a-GaZnO (Ga:Zn = 1:5), O atom (bonded to 4 Zn; 3.74 Å from the defect) at an O vacancy (charge +2; the missing O was bonded to 4 Zn; nearest metals Zn at 2.4 Å, Zn at 2.5 Å, Zn at 2.5 Å, Zn at 2.7 Å and Zn at 3.6 Å) by HSE06 on r2SCAN geometries (remark: such values missed their lab check; a learned potential made the glass) -> ¹⁷O QCC (C_Q) 2.88 MHz
Al adatom on the Al/Ni-terminated (110) surface of CsCl-type NiAl, ideal cut by RPBE (remark: the same calculation in r2SCAN missed its lab check on pure metals' adatoms) -> migration energy along [001] 0.29 eV, effective diffusion barrier along [001], formation energy plus migration barrier, stoichiometric crystal at 300 °C 1.45 eV, diffusion barrier E_m perpendicular to [001] 0.45 eV, E_a of diffusion ⊥ [001], formation energy included, stoichiometric crystal at 300 °C 1.61 eV
the reaction CHCHCHCCH* → CHCHCH* + CHC* on Si-terminated IrSi(011) (axes b < a < c) by RPBE//rev-vdW-DF2 -> reaction barrier measured from the adsorbed reactant 1.31 eV
wurtzite GaN with 6.25% Mg on the cation sublattice compensated by V_N on 2.08% of N sites, stress-free, one quasi-random Ga45Mg3N47 cell, uniform polarization reversal through the layered hexagonal structure by r²SCAN (remark: not checked against measurements) -> switching barrier E_b 427.5 meV per formula unit, relative energy of the reversed state (initial state = 0, dopants not redistributed) -1.9 meV per formula unit
the gas-phase reaction ZnCl(iPr-amd) → ZnCl + iPr-amd, iPr-amd: N,N'-diisopropylacetamidinato by ωB97M-V//PBE0-D3(BJ) (remark: not checked against measurements; unsure, as CCSD(T) disagrees) -> bond-breaking enthalpy at 298 K 367.7 kJ mol⁻¹, reaction Gibbs energy, Δ_rG, at T = 298 K and p = 1 bar 316 kJ mol⁻¹, reaction Gibbs energy, Δ_rG, at T = 500 K and p = 1 bar 279 kJ mol⁻¹, reaction Gibbs energy, Δ_rG, at T = 700 K and p = 1 bar 241 kJ mol⁻¹
conversion of SiF2(NHSiH3)2 and H2O to SiH3(NH2) and SiF2(OH)(NHSiH3) in an aqueous medium, undissociated molecules at 1 mol/L in pure water, no explicit solvent by r2SCAN-D4/SMD//B3LYP-D4 (remark: checked against only a few measurements) -> reaction Gibbs energy Δ_rG at 25 °C -36.4 kJ mol⁻¹
c-Si, nearest-neighbor Ge_Si–N_i pair, charge 0, spin 1/2, about Cs symmetry, nucleus: Si with 4 Si at 2.36 to 2.45 Å, 5.67 Å from the atom with the most spin by PBEsol on HSE06 geometries -> local spin population from Voronoi analysis 0.051 electrons
α-quartz SiO2 [P3221], F on O's site next to a vacancy of Si, charge -2, spin 1/2, about C1 symmetry, nucleus: Si with 4 O at 1.61 to 1.62 Å, 4.23 Å from the atom with the most spin by r2SCAN on HSE06 geometries (remark: HSE06, which gave the structure, may spread the hole too far; the isotropic part lacks core polarization) -> isotropic ²⁹Si hyperfine parameter A_iso -4.64 MHz, A_dip(²⁹Si) (A∥ = A_iso + 2A_dip) -0.57 MHz
rhodium incorporated at one Si lattice site 0.6 Å beneath the Si-terminated (111) surface of TiSi2 (C54), axes a < b < c, Rh relaxes off the site by r2SCAN+rVV10 on rescaled rev-vdW-DF2 geometries (remark: the same calculation in rev-vdW-DF2 missed its lab check on pure metals; the clean surface is partly reconstructed; metastable, as a structure with a displaced host atom lies lower) -> substitution energy E_sub (Rh on the Si site, elemental solid reference states) 0.39 eV, segregation energy relative to the equivalent site 4.4 Å below the surface (negative if this site is favored) -0.08 eV
amorphous In-Ga-Zn oxide (In:Ga:Zn = 3:1:2), O atom (bonded to 3 In; 3.76 Å from the defect) at interstitial H (charge -1; as a hydroxyl; nearest metals Ga at 2.4 Å, In at 2.6 Å, In at 2.7 Å, Zn at 3.3 Å and In at 3.6 Å) by r²SCAN (remark: not checked against measurements; a learned potential made the glass; it may ionize in a larger cell; metals trap two of the electrons, and in HSE06 such forms are almost never as stable as charge +1; without the cell's charged background, about 0.2 eV higher per unit of positive charge; with the core hole its sign may differ) -> ΔE_B(O 1s, initial state) with respect to the pristine-film O average -0.65 eV, ΔE_B(O 1s, initial state) with respect to the same site in the defect-free cell -0.19 eV
bare m-HfO2(-111) surface, C atom (bonded to H and 2 C) of intact adsorbed hexafluoroacetylacetone (enol), coverage 0.76 per nm² by r2SCAN on r2SCAN+rVV10 geometries (remark: at best metastable, as a reacted form is lower) -> atoms-in-molecules (AIM) charge on C in the ground state -0.04 e, Bader charge on core-ionised C, counting the hole's positive charge -1.21 e, Bader electron gain ΔN of the adsorbate in response to core ionization (overestimates the transferred charge) 0.20
wurtzite AlN with In on 4.17% of the cation sites and Y on 4.17% of the cation sites, stress-free, one quasi-random Al44In2Y2N48 cell by r2SCAN+rVV10 -> N effective coordination number 3.9, average bond length of N 1.905 Å